When BaCu2Ga (space group C2/m) is calculated with GGA-PBEsol, the average volume per atom is 22 Å³ per atom.